First-principles data

wurtzite AlN (space group P63mc)
functional: DFT (PBE)
bulk modulus B_0: 194 GPa
experiment: bulk modulus 194 GPa (4-coordinated)